Calculations on an In atom (bonded to 5 O; to 6 O without the defect; 2.87 Å from the defect) at interstitial H (charge -1; as H on metal; nearest metals Zn at 1.7 Å, In at 1.9 Å, Zn at 2.7 Å, In at 2.9 Å and Ga at 3.3 Å) in amorphous InGaZnO4 (a-InGaZnO4) with r2SCAN (remark: such values missed their lab check, which had only other elements; a learned potential made the glass; usually not the lowest form at this charge; includes a lasting rearrangement of the glass) yield a QCC C_Q for In-115 of 125 MHz and a quadrupole asymmetry parameter η of 0.81.